Calculated properties

crystal & case & method & remark & result \\
\hline
amorphous In-Ga-Zn oxide (In:Ga:Zn = 4:1:1) & O atom (bonded to 2 In and 1 Zn; 2.99 Å from the defect) at an O vacancy (charge +2; the missing O was bonded to 2 In and 1 Ga; nearest metals In at 2.0 Å, Ga at 2.1 Å, In at 2.7 Å, Zn at 3.1 Å and Ga at 3.1 Å) & HSE06 on r2SCAN geometries & such values missed their lab check; a learned potential made the glass & ¹⁷O quadrupole coupling C_Q (eQV_zz/h) 4.17 MHz \\
a-InZnO (In:Zn = 2:1) & O atom (bonded to 2 In and 2 Zn at 1.99 to 2.26 Å), defect-free quenched configuration #3 & LAK on r2SCAN geometries & such values missed their lab check; a learned potential made the glass & ¹⁷O quadrupole coupling C_Q (eQV_zz/h) 1.19 MHz \\
a-InGaO (In:Ga = 1:5) & O atom (bonded to 3 Ga; 3.32 Å from the defect) at an O vacancy (charge 0; the missing O was bonded to 4 Ga; nearest metals Ga at 1.5 Å, Ga at 2.0 Å, Ga at 2.3 Å, Ga at 2.4 Å and Ga at 3.3 Å) & LAK on r2SCAN geometries & such values missed their lab check; a learned potential made the glass; the sign means little, as η is near 1 & ¹⁷O quadrupole coupling C_Q (eQV_zz/h) -4.87 MHz \\
am-In₂O₃ & O atom (bonded to 4 In; 3.45 Å from the defect) at interstitial H (charge -1; as a hydroxyl; nearest metals In at 2.6 Å, In at 2.7 Å, In at 2.7 Å, In at 2.7 Å and In at 2.9 Å) & DFT (r2SCAN) & such values missed their lab check; a learned potential made the glass; it may ionize in a larger cell; metals trap two of the electrons, and in HSE06 such forms are almost never as stable as charge +1 & ¹⁷O quadrupole coupling C_Q (eQV_zz/h) -1.09 MHz; electric field gradient asymmetry parameter 0.36 \\
amorphous oxide with a metal composition of In:Ga:Zn = 1:3:6 & O atom (bonded to 1 In and 3 Zn; 2.93 Å from the defect) at interstitial H (charge +1; as a hydroxyl; nearest metals Ga at 2.4 Å, Ga at 2.5 Å, Zn at 2.8 Å, In at 3.4 Å and Zn at 3.5 Å) & HSE06 on r2SCAN geometries & such values missed their lab check; a learned potential made the glass & ¹⁷O quadrupole coupling C_Q (eQV_zz/h) -1.92 MHz \\
a-GaZnO (Ga:Zn = 1:2) & O atom (bonded to 2 Ga and 1 Zn; 2.61 Å from the defect) at an O vacancy (charge 0; the missing O was bonded to 2 Ga and 2 Zn; nearest metals Ga at 1.5 Å, Zn at 1.5 Å, Ga at 1.9 Å, Zn at 2.9 Å and Ga at 3.5 Å) & HSE06 on r2SCAN geometries & such values missed their lab check; a learned potential made the glass & ¹⁷O quadrupole coupling C_Q (eQV_zz/h) 6.05 MHz \\
a-InZnO (In:Zn = 1:2) & O atom (bonded to 1 In and 3 Zn; 2.89 Å from the defect) at an O vacancy holding one H (charge +1; as H on metal; the missing O was bonded to 4 Zn; nearest metals Zn at 1.9 Å, Zn at 1.9 Å, Zn at 2.0 Å, Zn at 2.5 Å and Zn at 3.5 Å) & HSE06 on r2SCAN geometries & such values missed their lab check; a learned potential made the glass & ¹⁷O quadrupole coupling C_Q (eQV_zz/h) 2.09 MHz \\
amorphous oxide with a metal composition of In:Ga:Zn = 1:1:2 & O atom (bonded to 1 Ga and 3 Zn; 3.06 Å from the defect) (the lower in coupling of 2 such) at interstitial H (charge -1; as H on metal; nearest metals Zn at 1.6 Å, In at 1.9 Å, Ga at 2.5 Å, Ga at 3.0 Å and Ga at 3.4 Å) & DFT (r2SCAN) & such values missed their lab check; a learned potential made the glass; usually not the lowest form at this charge; includes a lasting rearrangement of the glass & ¹⁷O quadrupole coupling C_Q (eQV_zz/h) -2.31 MHz; electric field gradient asymmetry parameter 0.20 \\
amorphous In-Ga-Zn oxide (In:Ga:Zn = 1:4:1) & O atom (bonded to 1 In and 2 Ga; 2.91 Å from the defect) at interstitial H (charge +1; as a hydroxyl; nearest metals Ga at 2.3 Å, Ga at 2.4 Å, Ga at 2.7 Å, Ga at 3.0 Å and Ga at 3.0 Å) & DFT (r2SCAN) & such values missed their lab check; a learned potential made the glass & ¹⁷O quadrupole coupling C_Q (eQV_zz/h) 5.40 MHz; electric field gradient asymmetry parameter 0.33 \\
am-Ga₂O₃ & O atom (bonded to 3 Ga; 3.70 Å from the defect) at interstitial H (charge -1; as a hydroxyl; nearest metals Ga at 2.4 Å, Ga at 2.6 Å, Ga at 2.6 Å, Ga at 2.7 Å and Ga at 2.8 Å) & LAK on r2SCAN geometries & such values missed their lab check; a learned potential made the glass; metals trap two of the electrons; includes a lasting rearrangement of the glass & ¹⁷O quadrupole coupling C_Q (eQV_zz/h) 7.19 MHz \\
amorphous oxide with a metal composition of In:Ga:Zn = 10:1:1 & O atom (bonded to 3 In; 3.32 Å from the defect) at an O vacancy (charge +2; the missing O was bonded to 2 In and 1 Zn; nearest metals Zn at 1.9 Å, In at 2.2 Å, In at 2.3 Å, In at 3.2 Å and In at 3.5 Å) & HSE06 on r2SCAN geometries & such values missed their lab check; a learned potential made the glass & ¹⁷O quadrupole coupling C_Q (eQV_zz/h) 3.08 MHz \\
a-GaZnO (Ga:Zn = 2:1) & O atom (bonded to 2 Ga and 2 Zn; 3.39 Å from the defect) at an O vacancy (charge +2; the missing O was bonded to 2 Ga and 1 Zn; nearest metals Ga at 1.9 Å, Ga at 2.1 Å, Zn at 2.5 Å, Ga at 3.4 Å and Ga at 3.5 Å) & DFT (r2SCAN) & such values missed their lab check; a learned potential made the glass & ¹⁷O quadrupole coupling C_Q (eQV_zz/h) 1.11 MHz; electric field gradient asymmetry parameter 0.53 \\
a-InGaO (In:Ga = 1:2) & O atom (bonded to 2 In and 2 Ga; to 2 In and 1 Ga without the defect; 2.79 Å from the defect) at an O vacancy holding one H (charge -1; as H on metal; the missing O was bonded to 1 In and 2 Ga; nearest metals Ga at 1.7 Å, Ga at 1.9 Å, In at 2.2 Å, In at 3.2 Å and Ga at 3.5 Å) & DFT (r2SCAN) & such values missed their lab check; a learned potential made the glass; the structure isn't a minimum in HSE06; metals trap two of the electrons, and in HSE06 such forms are almost never as stable as charge +1 & ¹⁷O quadrupole coupling C_Q (eQV_zz/h) 2.85 MHz; electric field gradient asymmetry parameter 0.46 \\
amorphous InGaZnO4 (cooled at 3 K/ps) & O atom (bonded to 3 In and 1 Ga; 3.03 Å from the defect) at an O vacancy holding one H (charge -1; as H on metal; the missing O was bonded to 1 In, 1 Ga and 1 Zn; nearest metals Ga at 1.6 Å, In at 1.9 Å, Zn at 1.9 Å, Ga at 3.2 Å and In at 3.5 Å) & DFT (r2SCAN) & such values missed their lab check; a learned potential made the glass; metals trap two of the electrons, and in HSE06 such forms are almost never as stable as charge +1; includes a lasting rearrangement of the glass & ¹⁷O quadrupole coupling C_Q (eQV_zz/h) 3.40 MHz; electric field gradient asymmetry parameter 0.80 \\
amorphous oxide with a metal composition of In:Ga:Zn = 3:1:1 & O atom (bonded to 3 In and 1 Ga; 3.00 Å from the defect) at an O vacancy holding one H (charge +1; as H on metal; the missing O was bonded to 3 In; nearest metals In at 2.0 Å, In at 2.1 Å, In at 2.3 Å, Zn at 2.8 Å and Ga at 3.3 Å) & LAK on r2SCAN geometries & such values missed their lab check; a learned potential made the glass; includes a lasting rearrangement of the glass & ¹⁷O quadrupole coupling C_Q (eQV_zz/h) -3.56 MHz \\
amorphous In-Ga oxide (In:Ga = 2:1) & O atom (bonded to 2 In and 2 Ga; 3.57 Å from the defect) at an O vacancy (charge +2; the missing O was bonded to 2 In and 1 Ga; nearest metals Ga at 2.0 Å, In at 2.2 Å, In at 2.6 Å, In at 3.0 Å and Ga at 3.4 Å) & LAK on r2SCAN geometries & such values missed their lab check; a learned potential made the glass & ¹⁷O quadrupole coupling C_Q (eQV_zz/h) 2.79 MHz \\
amorphous In-Ga-Zn oxide (In:Ga:Zn = 3:1:2) & O atom (bonded to 1 In, 1 Ga and 2 Zn; 3.21 Å from the defect) at an O vacancy holding one H (charge -1; as H on metal; the missing O was bonded to 1 In, 1 Ga and 2 Zn; nearest metals Ga at 2.0 Å, Zn at 2.1 Å, Zn at 2.1 Å, In at 2.5 Å and Ga at 3.3 Å) & DFT (r2SCAN) & such values missed their lab check; a learned potential made the glass; it may ionize in a larger cell; metals trap two of the electrons, and in HSE06 such forms are almost never as stable as charge +1 & ¹⁷O quadrupole coupling C_Q (eQV_zz/h) -2.49 MHz; electric field gradient asymmetry parameter 0.28 \\
a-GaZnO (Ga:Zn = 1:1) & O atom (bonded to 2 Ga and 2 Zn; 3.11 Å from the defect) at interstitial H (charge -1; as a hydroxyl; nearest metals Zn at 2.2 Å, Zn at 2.4 Å, Ga at 2.5 Å, Ga at 3.0 Å and Ga at 3.0 Å) & DFT (r2SCAN) & such values missed their lab check; a learned potential made the glass; metals trap two of the electrons; includes a lasting rearrangement of the glass; the sign means little, as η is near 1 & ¹⁷O quadrupole coupling C_Q (eQV_zz/h) -2.92 MHz; electric field gradient asymmetry parameter 0.90 \\
a-GaZnO (Ga:Zn = 1:5) & O atom (bonded to 1 Ga and 2 Zn; 2.74 Å from the defect) at an O vacancy holding one H (charge -1; as H on metal; the missing O was bonded to 4 Zn; nearest metals Zn at 1.6 Å, Zn at 1.8 Å, Zn at 2.1 Å, Zn at 2.3 Å and Zn at 3.1 Å) & LAK on r2SCAN geometries & such values missed their lab check; a learned potential made the glass; it may ionize in a larger cell; metals trap two of the electrons, and in HSE06 such forms are almost never as stable as charge +1 & ¹⁷O quadrupole coupling C_Q (eQV_zz/h) 4.59 MHz \\
amorphous In-Ga-Zn oxide (In:Ga:Zn = 5:1:6) & O atom (bonded to 2 In and 2 Zn at 1.96 to 2.19 Å), defect-free, quenched sample 5 & LAK on r2SCAN geometries & such values missed their lab check; a learned potential made the glass & ¹⁷O quadrupole coupling C_Q (eQV_zz/h) -1.31 MHz \\
amorphous Ga-Zn oxide (Ga:Zn = 5:1) & O atom (bonded to 2 Ga and 1 Zn; 2.89 Å from the defect) at an O vacancy with one H 2.8 Å away (charge -1; as H on metal; the missing O was bonded to 3 Ga; the metals nearest to the vacant site are Ga at 1.5 Å, Ga at 1.6 Å, Ga at 2.3 Å, Ga at 2.9 Å and Ga at 3.1 Å) & LAK on r2SCAN geometries & such values missed their lab check; a learned potential made the glass; metals trap two of the electrons & ¹⁷O quadrupole coupling C_Q (eQV_zz/h) 4.27 MHz \\
a-InZnO (In:Zn = 1:5) & O atom (bonded to 2 In and 1 Zn at 1.95 to 2.06 Å), defect-free quenched configuration #3 & LAK on r2SCAN geometries & such values missed their lab check; a learned potential made the glass & ¹⁷O quadrupole coupling C_Q (eQV_zz/h) 4.99 MHz \\
a-InZnO (In:Zn = 5:1) & O atom (bonded to 3 In; 2.43 Å from the defect) at interstitial H (charge +1; as a hydroxyl; nearest metals Zn at 2.4 Å, In at 2.7 Å, In at 2.8 Å, In at 3.0 Å and In at 3.5 Å) & DFT (r2SCAN) & such values missed their lab check; a learned potential made the glass & ¹⁷O quadrupole coupling C_Q (eQV_zz/h) 2.39 MHz; electric field gradient asymmetry parameter 0.79 \\
amorphous oxide with a metal composition of In:Ga:Zn = 2:3:1 & O atom (bonded to 2 Ga and 1 Zn; 3.28 Å from the defect) at an O vacancy (charge 0; the missing O was bonded to 1 In, 2 Ga and 1 Zn; nearest metals In at 1.6 Å, Ga at 1.7 Å, Ga at 2.3 Å, Zn at 2.8 Å and Ga at 3.4 Å) & HSE06 on r2SCAN geometries & such values missed their lab check; a learned potential made the glass & ¹⁷O quadrupole coupling C_Q (eQV_zz/h) 5.73 MHz \\